hexagonal YHfB4 (yttrium hafnium boride) in P6/mmm, #191, 1 + 1 superlattice by SCAN => density of states within about 0.4 eV of the Fermi level 0.213 states/eV per atom
trigonal Nb3AlCN in P-3m1, #164 by PBEsol => density of states within about 0.4 eV of the Fermi level 0.422 states/eV per atom, shear modulus (Hill average) 122.2 GPa, Young's modulus (Hill average) 308.7 GPa, elastic constant C11 361.0 GPa, elastic constant C12 152.0 GPa, elastic constant C13 143.7 GPa
tetragonal intermetallic Lu3ScZn2In2 in I4mm, #107 by PBEsol => density of states within about 0.4 eV of the Fermi level 0.635 states/eV per atom, shear modulus (Hill average) 38.26 GPa, Young's modulus (Hill average) 97.79 GPa, highest zone-centre vibration of the computed cell 203.7 cm⁻¹, energy of mixing from Sc2ZnIn and Lu2ZnIn in the P4/mmm structure 3.789 meV/atom, Poisson's ratio (Hill average) 0.278
orthorhombic intermetallic Mg3Y6Al2In in Immm, #71, +1.5% shear strain between [010] and [001] by HSE06 => density of states within about 0.4 eV of the Fermi level 0.467 states/eV per atom, energy relative to the unstrained cell 1.147 meV/atom, shear stress 0.963 GPa